{"formula": "one Ru atom on free-standing monolayer 1H-MoS2 with a 21.8° tilt boundary of pentagons and heptagons, with Mo-Mo bonds", "xc": "RPBE on r²SCAN+rVV10 geometries", "remark": "the same calculation in r2SCAN+rVV10 missed its lab check", "E_ads at the most favorable site, referenced to the isolated atom, positive for binding [eV]": 4.76, "saddle-point energy for passing through, measured from the free-atom limit [eV]": -3.59, "relative energy of the deepest site (zero: adatom on pristine sheet) [eV]": -2.50, "energy difference between the penetration transition state and an adatom on the pristine sheet, positive if the transition state is higher [eV]": -1.33}
{"formula": "single Ni atom on freestanding monolayer h-BN with a tetravacancy (one B and its three nearest neighbours missing)", "xc": "RPBE on r²SCAN+rVV10 geometries", "remark": "the same calculation in r2SCAN+rVV10 missed its lab check", "E_ads at the most favorable site, referenced to the isolated atom, positive for binding [eV]": 3.17, "relative energy of the deepest site (zero: adatom on pristine sheet) [eV]": -2.74}
{"formula": "Cu", "sg": "Fm3̄m", "case": "F_Cu-N_i pair, 108-site supercell, pair distance 2.62 Å, no shared host neighbors, N coordinated to 5 Cu", "xc": "RPBE on rescaled r²SCAN geometries", "remark": "not checked against measurements", "binding energy (positive for attraction) [eV]": 0.257}
{"formula": "Na single atom on defective free-standing 1H-MoSe₂ monolayer with one missing Mo atom", "xc": "HSE06+rVV10 on r²SCAN+rVV10 geometries", "remark": "the same calculation in r2SCAN+rVV10 missed its lab check", "E_ads at the most favorable site, referenced to the isolated atom, positive for binding [eV]": 2.79, "saddle-point energy for passing through, measured from the free-atom limit [eV]": -1.81, "relative energy of the deepest site (zero: adatom on pristine sheet) [eV]": -1.63, "energy difference between the penetration transition state and an adatom on the pristine sheet, positive if the transition state is higher [eV]": -0.65}
{"formula": "Al single atom on free-standing 1L h-BN with a four-atom vacancy cluster (one N plus three neighbours) terminated by 6 H, one per rim atom", "xc": "rev-vdW-DF2 on r²SCAN+rVV10 geometries", "remark": "the same calculation in r2SCAN+rVV10 missed its lab check", "E_ads at the most favorable site, referenced to the isolated atom, positive for binding [eV]": 0.47, "saddle-point energy for passing through, measured from the free-atom limit [eV]": 0.58, "relative energy of the deepest site (zero: adatom on pristine sheet) [eV]": -0.15, "energy difference between the penetration transition state and an adatom on the pristine sheet, positive if the transition state is higher [eV]": 0.90}
{"formula": "single Ag atom on freestanding graphene with a divacancy whose 4 edge carbons each bind a single H", "xc": "RPBE on r²SCAN+rVV10 geometries", "remark": "the same calculation in r2SCAN+rVV10 missed its lab check", "E_ads at the most favorable site, referenced to the isolated atom, positive for binding [eV]": -0.06, "saddle-point energy for passing through, measured from the free-atom limit [eV]": 2.73, "relative energy of the deepest site (zero: adatom on pristine sheet) [eV]": -0.18, "energy difference between the penetration transition state and an adatom on the pristine sheet, positive if the transition state is higher [eV]": 2.49}
{"formula": "single Ni atom on freestanding 1H-MoS₂ monolayer with one S vacancy in the top S layer", "xc": "r²SCAN+rVV10", "remark": "this method missed its lab check", "E_ads at the most favorable site, referenced to the isolated atom, positive for binding [eV]": 4.19, "saddle-point energy for passing through, measured from the free-atom limit [eV]": -0.20, "relative energy of the deepest site (zero: Ni atom in its bulk) [eV]": 0.66, "transition-state energy for passing through the sheet, relative to bulk Ni [eV]": 4.65, "relative energy of the deepest site (zero: adatom on pristine sheet) [eV]": -0.92, "energy difference between the penetration transition state and an adatom on the pristine sheet, positive if the transition state is higher [eV]": 3.08}
{"formula": "Ir", "sg": "Fm-3m", "case": "Ti-O pair (Ti on Ir's site and O off-centre on a vacant Ir site), 108-site supercell, 4.56 Å apart, on lattice sites 3.85 Å apart, sharing no host neighbours, O beside 3 Ir", "xc": "RPBE on rescaled r²SCAN geometries", "remark": "the same calculation in r2SCAN missed its lab check on indium's pairs in Cu and Ag; may include binding to the vacancy beside O; the interaction reaches far, so further shells and periodic images may matter", "binding energy (positive for attraction) [eV]": -0.151}